First-principles data

LiAlSi (P4/nmm), neutral Si-on-Al antisite, 24-atom cell; DFT-r2SCAN; average outward movement of the atoms coordinating the defect site: -0.005 Å; displacement d_max of the most displaced host atom: 0.085 Å
BAl3P2As2 (P3m1), neutral O interstitial, 32-atom cell, from the pure elements; SevenNet-l3i5 (machine-learned potential) (remark: doubtful); E_f: -2.6 eV
tetragonal Al5P2As3 (I-4m2), (100) face, d_slab = 7.9 Å; DFT (LDA); IP: 5.6 eV
tetragonal NbTiBa2O6 (P4/mmm), H_i^{0} defect, 30-site supercell; DFT-PBEsol; DOS within ~0.4 eV of EF: 0.227 states/eV per atom